DFT results

When neptunium oxide (NpO) [Fm-3m, cubic] is calculated with MS-PBEl, the net magnetic moment μ is 1.71 μ_B/atom.
We ran rVV10 on the point defect V_W^{0} in tungsten titanium molybdenum telluride (W2TiMoTe8) [P-6m2, hexagonal] (36-atom supercell, elemental reference states) and found that its defect formation enthalpy ΔHf is 2.41 eV.
When cesium bromide (CsBr3) [Pnma, orthorhombic] is calculated with HISS+SOC, the calculated band-gap energy is 3.72 eV.
When a (10-10) slab of hafnium tin germanide (Hf6Sn2Ge) [P-62m, hexagonal] (slab thickness = 6.5 Å) is calculated with r2SCAN, the near-Fermi-level density of states (DOS, window half-width ≈ 0.2 eV) is 1.170 states/eV per atom.
When a (001)-oriented intermetallic Ta6RhPt5 surface [Immm, orthorhombic] (slab thickness = 11.8 Å) is calculated with PBEsol, the calculated band-gap energy is 0.00 eV.
When the (100) surface of Sr4Sn2Bi5 [P2/m] (16.0 Å film) is calculated with MS0, the work function φ is 4.06 eV.
We ran MS-B86bl on Hf2Ti4In3 [C2/m] and found that its near-Fermi-level density of states (DOS, window half-width ≈ 0.4 eV) is 0.941 states/eV per atom.
When Ta2AlC MAX phase [P63/mmc] is calculated with AM05, the near-Fermi-level density of states (DOS, window half-width ≈ 0.4 eV) is 0.312 states/eV per atom.
We ran HSE06 on the (010) surface of Hf2TiIrO8 [Cmm2] (10.1 Å film) and found that its work function φ is 5.88 eV.
We ran SevenNet-0+D3(BJ) (machine-learned potential) on kermesite (OS2Sb2) [P-1, triclinic] (remark: doubtful) and found that its heat of formation is -0.72 eV per atom.
We ran PBEsol on the (100) surface of LaAu2ZnGa [I-4m2] (4.3 Å film) and found that its work function φ is 4.08 eV.
We ran optB88-vdW on intermetallic Pd2Au7CuSn6 [Pm, monoclinic] and found that its near-Fermi-level density of states (DOS, window half-width ≈ 0.4 eV) is 0.362 states/eV per atom.